Computed values

r²SCAN+rVV10 predicts that Au3F18Sb2 [P21/c] has an electron mass parallel to the b-axis of 10 m0 and an electron effective mass along the c axis of 12 m0.

r²SCAN+rVV10 gives C18H24Cl2N4O2 [P-1] a conduction-band effective mass at 5° from the a axis of 2.5 m0 and an electron m* at 15° relative to the c axis of 5.1 m0.

r2SCAN gives GdHO2 [P21/m] an electron mass parallel to the b-axis of 0.52 m0, a conduction-band effective mass at 11° from the a axis of 0.69 m0 and an electron effective mass at 11° from the normal to the ab plane of 0.80 m0.

r²SCAN+rVV10 predicts that Tb4N2Te3 [Pnna] has an electron effective mass along [100] of 0.81 m0, an electron effective mass along the c axis of 1.3 m0 and an electron mass parallel to the b-axis of 1.9 m0.

r2SCAN gives AgV2O6 [P-1] an electron effective mass along an axis tilted 5 degrees from [01−1] of 0.92 m0, an electron effective mass me* (26° off the b-axis) of 4.0 m0 and a conduction-band effective mass at 15° from the a axis of 15 m0.

r2SCAN gives RaAgF4 [I4/mcm] an effective mass of conduction electrons within the a–b plane of 15 m0.

r²SCAN+rVV10 gives RbInAl2Cl8 [R-3] an effective mass of conduction electrons within the a–b plane of 0.69 m0 and an electron effective mass along the c axis of 0.96 m0.

r²SCAN+rVV10 predicts that SeF [P1] has a mn* at 6° to the bc-plane normal of 0.72 m0, an electron effective mass along an axis tilted 13 degrees from [011] of 1.5 m0 and an electron effective mass along an axis tilted 21 degrees from [01−1] of 4.2 m0.